Within DFT (PBEsol), Sc4TiCd5 (P4/mmm) (+1% biaxial strain in the (110) plane) is found to have a unit-cell edge length a of 3.458 Å, a length of lattice vector c of 17.40 Å, a mass per unit volume of 6.304 g/cm3, an average nearest-neighbor distance ⟨dNN⟩ of 2.972 Å, a smallest first-neighbour distance of cadmium of 2.890 Å and a largest Cd–ligand distance in the first coordination shell of 3.550 Å.

Within r2SCAN meta-GGA, Hf₃WCo₂Ge₃ (Amm2) is found to have a unit-cell edge length a of 3.675 Å, a b of 11.25 Å, a length of lattice vector c of 6.809 Å, a mass per unit volume of 12.45 g/cm3 and an average nearest-neighbor distance ⟨dNN⟩ of 2.530 Å.

Within r2SCAN+D3(BJ), NbMoSe4 (P-3m1) is found to have a unit-cell edge length a of 3.379 Å, a length of lattice vector c of 25.80 Å, a mass per unit volume of 6.568 g/cm3, an average nearest-neighbor distance ⟨dNN⟩ of 2.561 Å, a smallest first-neighbour distance of molybdenum of 2.542 Å and a largest Mo–ligand distance in the first coordination shell of 2.543 Å.

FeN3O3Br (P63mc) (at 2 GPa) was studied in HSE06+D3, where its unit-cell edge length a equals 7.027 Å, its length of lattice vector c equals 6.001 Å, its mass per unit volume equals 2.922 g/cm3, its average nearest-neighbor distance ⟨dNN⟩ equals 1.361 Å, its smallest first-neighbour distance of iron equals 1.649 Å and its largest Fe–ligand distance in the first coordination shell equals 1.649 Å.